Calculated properties

amorphous In-Zn mixed oxide with a molar In-to-Zn ratio of 5:1, In atom (bonded to 5 O at 2.08 to 2.16 Å), defect-free, melt-quenched sample 3 / DFT-r2SCAN (remark: such values missed their lab check, which had only other elements; a learned potential made the glass) / QCC C_Q for In-115 -239 MHz / η (EFG) 0.41
gas-phase dissociation Si(SiMe3)F3 → Si(SiMe3)F2 + F / CCSD(T)//ωB97X-D3(BJ) (remark: not checked against measurements) / D_0 6.91 eV
ordered Hf$_{0.5}$Zr$_{0.5}$O$_{2}$ in P2$_{1}$, Pd interstitial, ordered alloy / r²SCAN with HSE06 band edges (remark: a further charge may be stable; a lower state may be missing) / maximum stable charge state, q$_{max}$ 4 e / lower limit of the stable charge states -4 e
gaseous YCl2Br, name: bromodichloroyttrium / binary-encounter-Bethe (BEB) theory on G0W0 levels//ωB97X-D3(BJ) (remark: not checked against measurements) / σ$_{ion}$ (total, electron impact, 100 eV) 14.6 Å² / σ$_{ion}$ (total, electron impact, 200 eV) 11.1 Å² / σ$_{ion}$ (total, electron impact, 500 eV) 6.28 Å² / σ$_{ion}$ (total, electron impact, 1000 eV) 3.75 Å²
hydroxylated ($\bar{1}$11) surface of monoclinic HfO$_{2}$ with 2.3 terminal OH/nm² and 2.3 bridging OH/nm², gain peak (mostly the wag of CH2 bonded to two C) in the infrared difference spectrum (after less before, reacting groups only, field normal to the surface, 20 cm-1 line width) of the step O-H* + Si(nPr)Cl3 → O-Si(nPr)Cl2* + HCl, cell area 1.3 nm² / r²SCAN+rVV10 (remark: not checked against measurements; the product may have lower forms) / gain in integrated IR intensity per cell, taken as that of one line of matching height 1.8 km/mol
amorphous Ga-Zn oxide (Ga:Zn = 5:1), Ga atom (neighbours O at 1.84, 1.84 and 1.94 Å; H at 1.54 Å; nearest metal Ga at 2.96 Å; 1.54 Å from the defect) at an O vacancy holding one H (charge -1; as H on metal; the missing O was bonded to 3 Ga; nearest metals Ga at 1.8 Å, Ga at 1.8 Å, Ga at 1.9 Å, Zn at 3.6 Å and Ga at 3.6 Å) / DFT-r2SCAN (remark: such values missed their lab check; a learned potential made the glass; metals trap two of the electrons) / C_Q (e²qQ/h) of ⁷¹Ga -32.1 MHz / η (EFG) 0.66
Zn(C$_{2}$H$_{5}$)$_{2}$(a) → Zn(C$_{2}$H$_{5}$)(a) + C$_{2}$H$_{5}$(a) on the tungsten (110) surface / rev-vdW-DF2 (remark: it probably has a faster way to split) / length of the breaking Zn-C bond in the transition state 2.71 angstrom / imaginary frequency of the transition state (magnitude, rigid slab) 34 cm^-1 / net atomic Bader charges summed over the adsorbate in the transition state -0.41 e / ZPE correction to the forward barrier -0.01 eV
oxidation of the Ge-Sn bond in the GeSn cluster model GeH$_{2}$(OH)-SnH$_{3}$ by aqueous peracetic acid, one-step oxidation, [etchant] = 1 M, 3 extra explicit H2O / ωB97M-V/SMD//B3LYP-D4 (remark: this method missed its lab check) / log10 of the Eyring rate constant per bond (s⁻¹) at 25 °C and 1 M etchant -7.2 / log_10 of the per-bond second-order Eyring rate constant (M⁻¹ s⁻¹) at 25 °C in the dilute limit -7.2
4H-SiC, C–Cl defect pair (C$_\text{Si}$–Cl$_\text{C}$), at the h site of C and the k site of Si, spin moment 1 μB in charge state 0 and 0 μB in charge state -1 / HISS (remark: the same atoms are lower as another defect; depends on the cell's size) / total mass-weighted distortion ΔQ (0/-1) 1.06 amu^½ Å / largest shift in atomic position between the relaxed 0 and -1 charge states 0.13 angstrom
otherwise hydrogen-covered silicon (110) face, band of the Si-H stretch of SiH2 bonded to Cl and Ge (the higher in wavenumber of 2 such; one mode per cell) at the reacting site after the step SiH2Cl2(g) → SiH2Cl* + Cl* (at two bonded surface atoms (bare Si and bare Ge)), cell area 1.3 nm² / DFT-PBEsol (remark: not checked against measurements; the product may have lower forms; rough, from few k-points) / sum of the two in-plane components of the infrared intensity per cell 210 km/mol
Al$_{3}$Ni$_{2}$ in P$\bar{3}$m1, Ga incorporated on the Ni sublattice, rich limits from the elemental reference phases or the onset of spontaneous vacancy formation, neglecting secondary compound phases / PBEsol on r²SCAN geometries (remark: not checked against measurements) / dissolution energy of Ga from bulk Ga (Ni-rich) 1.55 eV / dissolution energy of Ga from bulk Ga (Al-rich) -0.01 eV
hydroxylated anatase TiO2(001), with 4.7 terminal OH per nm², O atom (bonded to H and O, and to Ti of the surface) of intact adsorbed H2O2, coverage 0.78 per nm² / r²SCAN ΔSCF on r²SCAN+rVV10 geometries (remark: not checked against measurements; the real surface's full reconstruction is left out) / O 1s CLS, initial-state component, relative to O bonded to H and O in H$_{2}$O$_{2}$(g) 1.64 eV
transition state of the gas-phase protolysis Ir(acac)(CO)2 + PH3 → Ir(PH2)(CO)2 + Hacac, singlet path; Hacac: acetylacetone (enol), acac: acetylacetonate / ωB97X-D3(BJ) / r(H–O) for the bond being formed 1.26 angstrom / forming-bond H-O Mayer BO 0.41
SiO$_{2}$ film on (1$\bar{1}$00)-oriented 4H-SiC, O atom (bonded to 2 Si at 1.63 to 1.65 Å with an angle of 124°; 3.1 Å from the defect's centre; 0.3 Å into the amorphous SiO2 from the interface) at interstitial H (charge -1; 1.2 Å into the amorphous SiO2 from the interface) in a stack / r²SCAN ΔSCF on HSE06 geometries (remark: atoms' shifts narrowly missed their lab check; one small model of the interface; its carriers may lie in a trap of the stack's own; atoms move off their sites; the H stays a proton, with its electrons on the stack's own atoms) / O 1s BE shift (reference: mean peak position inside the amorphous SiO$_{2}$, defect absent) -0.99 eV
Si diffusion along the coincidence interface of Mo(001) with TiN(001), matched at 8:9 surface cells, rotated by 45°, TiN strained by -0.7% and -0.7% / DFT-PBEsol (remark: the same calculation in r2SCAN missed its lab check; an idealized interface) / segregation energy from the energetically most favorable site in bulk molybdenum (negative if exothermic) -1.76 eV
Si$_{0.5}$Ge$_{0.5}$(100)-(2×1):Cl (one Cl per dimer atom), etch step (*Si)SiCl3 → *SiCl + SiCl2(g) (SiCl2 leaving; once the site has reacted with 2 HCl), at the Si initially bonded to Cl at 2.04, 2.04 and 2.04 Å and to Si at 2.38 Å, breaking its 2.04 Å and 2.38 Å bonds, 1.22 nm² cell / rev-vdW-DF2//r²SCAN+rVV10 (remark: r2SCAN+rVV10 missed its lab check on barriers; includes the strain of a crowded layer; may include the relief of strain in an etched pit; one random arrangement of the alloy) / activation energy of the reverse reaction starting from the adsorbed products 0.40 eV
h-BN, B–vacancy defect pair (B$_\text{N}$–V$_\text{N}$), at the measured lattice, charge 0, spin 1/2, about Cs symmetry, nucleus: B with 3 B at 1.58 to 1.63 Å, part of the defect and with the most spin / r²SCAN on HSE06 geometries (remark: in a test radical the isotropic part was over 25% off the all-electron value) / ¹¹B Fermi contact term A$_{iso}$ 15.9 MHz / A$_{dip}$(¹¹B) (A∥ = A$_{iso}$ + 2A_dip) 21.9 MHz
In$_{2}$O$_{3}$(111) (bixbyite, hydroxylated, 3.4 bridging OH per nm²), reaction O-H* + ZrCl4 → O-ZrCl3* + HCl (first ligand exchange), 1.78 nm² supercell / HSE06-D3(BJ)//r²SCAN+rVV10 (remark: not checked against measurements; includes a rearrangement of the surface) / adsorption energy E$_{ads}$ of the reactant (negative = exothermic) -3.22 eV
ordered Mg$_{0.125}$Zn$_{0.875}$Se in F$\bar{4}$3m, Y incorporated on the Mg sublattice, alloy with ordered site occupancies, growth conditions best suited to forming the defect, μ_Y − μ_Y(elemental) = -2.95 eV, μ_Mg − μ_Mg(elemental) = -1.24 eV / r²SCAN with HSE06 band edges + a hydrogenic model with r²SCAN's band mass (remark: not checked against measurements) / defect formation energy at the valence band maximum (q = 0) 2.17 eV
the gas-phase dissociative electron attachment e⁻ + IrMe(CO)3 → IrMe(CO)2⁻ + CO / CCSD(T)//ωB97X-D3(BJ) (remark: not checked against measurements) / E$_{th}$ (thermochemical, 0 K) 0.10 eV
amorphous indium gallium zinc oxide with an atomic ratio of In:Ga:Zn = 5:1:6, Zn atom (with a share of the trapped electrons; neighbours O at 1.98, 2.00 and 2.00 Å; nearest metal Zn at 2.58 Å; 1.64 Å from the defect) at an O vacancy (charge 0; the missing O was bonded to 4 Zn; nearest metals Zn at 1.6 Å, Zn at 1.6 Å, Zn at 1.7 Å, Zn at 2.1 Å and Ga at 3.5 Å) / DFT-r2SCAN (remark: such values missed their lab check; a learned potential made the glass; the sign means little, as η is near 1) / C_Q (e²qQ/h) of ⁶⁷Zn -12.6 MHz / η (EFG) 0.92
Al(CH$_{3}$)$_{2}$ adsorbate on Al/Ni-terminated NiAl(110) with a preadsorbed iPr-amd density of 1.2 nm⁻², 1.64 nm² cell, iPr-amd: N,N'-diisopropylacetamidinate / optB88-vdW//rev-vdW-DF2 (remark: the same calculation in rev-vdW-DF2 missed its lab check on clean surfaces; the clean surface's cell may differ in width) / weakening of adsorption relative to the clean surface (positive if weaker) -0.04 eV
amorphous MgAl2O4, one N2 molecule, at one cell's bottleneck, in a ring of 4 Al, 1 Mg and 5 O atoms, centred 1.09 Å from the nearest atom of the undisturbed glass, closest contact N to Mg 2.26 Å / r²SCAN+rVV10 (remark: not checked against measurements; a learned potential made the glass; bonds of the glass change; a lower path may be missing) / permeation activation energy E$_{P}$ (maximum along the most favorable pathway through the glass, measured from the free gas) 4.43 eV / bottleneck energy of the easiest diffusion path through the glass, relative to the most stable site 2.57 eV / ΔE$_{ZPE}$ for the barrier to permeation 0.07 eV
the reaction Al(CH3CH(CH2)CH3)(CH3O)* → Al(CH3O)* + CH3CH(CH2)CH3* on Al-terminated D023-ZrAl3(110) / r²SCAN+rVV10//rev-vdW-DF2 (remark: the same calculation in rev-vdW-DF2 missed its lab check) / intrinsic activation energy of the surface step, from the adsorbed reactant 0.93 eV
Cl on O's site in amorphous In-Ga-Zn oxide (In:Ga:Zn = 3:1:1), at an O site originally bonded to Ga at 1.83 Å, In at 2.07 Å, In at 2.20 Å / DD-PBE0 (remark: a learned potential made the glass; not checked against measurements; one site in one model; includes a lasting rearrangement of the glass) / Fermi level, counted upwards from the conduction band minimum, at which the ion takes two electrons and parts into a neutral O vacancy and a distant ion (charge +1) 0.55 eV
In/Gd co-substituted wurtzite AlN with cation-site fractions of 4.17% In and 4.17% Gd, σ = 0, Al$_{44}$In$_{2}$Gd$_{2}$N$_{48}$ SQS (one configuration), lowest path found for P reversal of 48 f.u., no constraint on the path / DFT (LDA) (remark: not checked against measurements) / barrier height for polarization switching 84.0 meV per formula unit
O-vacancy defect close to the HfO$_{2}$-on-GaAs(001) interface (GaAs termination: Ga), 5.7 Å into the amorphous HfO2 from interface 2, the lower cation-terminated (001) face of GaAs against HfO2, at a site bonded to 3 Hf / DFT-HSE06 (remark: one site in one model; one charge is only metastable; includes a wider rearrangement of the stack; the defect moves or rebonds away from this site; not converged with the cell's size; a lower structure may be missing; this method missed its lab check; includes rebonding) / mass-weighted distortion ΔQ (+2/+1) 6.0 amu^½ Å
ZnF2(110) with one added ZnF2 unit, ligand transfer F* + TiCl4 → Cl* + TiFCl3, which hands Cl to the added Zn atom (originally bonded to 5 F), 1.65 nm² cell / r²SCAN+rVV10 (remark: the product has a lower form) / d_Cl-Zn (new bond, product) 2.09 angstrom
amorphous indium gallium zinc oxide with an atomic ratio of In:Ga:Zn = 1:3:2, Zn atom (bonded to 4 O at 1.92 to 2.06 Å), defect-free, melt-quenched sample 8 / HSE06 on r²SCAN geometries (remark: such values missed their lab check; a learned potential made the glass) / C_Q (e²qQ/h) of ⁶⁷Zn -18.8 MHz
exchange reaction HfF$_{4}$(g) + SnCl$_{4}$(g) → HfClF$_{3}$(g) + SnCl$_{3}$F(g) / PW6B95-D3(BJ)//ωB97X-D3(BJ) (remark: not checked against measurements) / enthalpy of the singlet transition state for step 1 of 2 relative to the separated reactants at 298 K -10.0 kJ/mol
slab model of the monoclinic ZrO$_{2}$ ($\bar{1}$11) surface (P21/c, free-standing, 6 cation layers), bare termination, 44 Å² cell containing 1 Al in place of Zr and 1 F in place of O, at the outermost cation layer / r²SCAN+rVV10 (remark: not checked against measurements) / average effective coordination number of Al 5.0 / average nearest-neighbor bond length of Al 1.875 angstrom / average q$_{Bader}$(Al) 2.50 e / mean count of cations coordinating F 2 / average nearest-neighbor bond length of F 2.240 angstrom / average q$_{Bader}$(F) -0.80 e
clean Ta(110) surface, surface Ta atom (bonded to H and 10 Ta; level with the adsorbate-free surface's top heavy atom; one of 4 alike) beside reacted PH3 (split into P (on Ta) and 3 × H (on Ta)), surface concentration Γ = 0.81 nm⁻² / PBEsol ΔSCF on r²SCAN+rVV10 geometries (remark: its lab check passed, but had no case like this; other products may be lower) / binding energy of the Ta 4f7/2 photoemission line (zero at the Fermi level, calibrated using one measured line) 21.86 eV / Ta 4f7/2 chemical shift referenced to the substrate's own Ta 4f7/2 line 0.29 eV